Simulation summary

1. UCdO4 (R-3m), (0001) biaxial strain, ε = +1.5%: r2SCAN+SOC (remark: doubtful) electron band mass 4.89 m0
2. Ga2BPAs2 (Imm2): PET-OMat-S (machine-learned potential) volume 19.1 Å3/atom
3. La5TiSe4 (I4/m): PET-OMat-S (machine-learned potential) volume 29.1 Å3/atom
4. BaSrCaFeO6 (I-4m2): HSE net magnetic moment μ 0.40 μB/atom
5. Cu2PbS2Te (Imm2), P = 1.5 GPa: GGA-PBEsol density of states within about 0.2 eV of the Fermi energy 0.708 states/eV per atom
6. Sc6Sn2O (P-3m1): SevenNet-0 (machine-learned potential) bulk modulus B 89 GPa
7. CO2 (Pbcn): r2SCAN+D3(BJ)-ATM calculated VBM–CBM gap 7.34 eV
8. CaNiSi2 (R-3m): r²SCAN (remark: doubtful: differences from other cells or methods may come from unequal k-meshes, smearings or other settings) Hill shear modulus 53.74 GPa, Young's modulus E in the Hill approximation 135.1 GPa